Calculated properties

Crystal & System & Functional & Remark & Result \\
\hline
bare ruthenium(0001) & reaction OctPO3H2 → C8H18O3P* + H* (by O-H scission; OctPO3H2 = octylphosphonic acid), cell footprint 1.57 nm² & r²SCAN+rVV10 & this method missed its lab check on barriers; crowded by its periodic images & E$_{TS}$ − E$_{IS}$, with the adsorbed state as initial state (IS) 0.29 eV; transition-state energy referenced to the reactants at infinite separation -2.04 eV \\
fluorinated wurtzite ZnO(10-10) with 11.9 F/nm² & ligand transfer F* + SiHCl(CH3)2 → Cl* + SiHF(CH3)2, which hands Cl to a top Zn atom (originally bonded to 4 F and 1 O), simulation cell with a 1.34 nm² cross-section parallel to the surface & rev-vdW-DF2//r²SCAN+rVV10 & r2SCAN+rVV10 missed its lab check on barriers; a lower path may exist; the surface is metastable, as it has a lower form & forward activation barrier starting from the adsorbed reactant 0.52 eV; energy of the TS referenced to the separated reactants 0.09 eV; E$_{TS}$ − E$_{products}$(ads) 0.89 eV; effective activation energy E$_{a}$,eff (largest uphill climb from any state to a later one, desorption included) 0.52 eV \\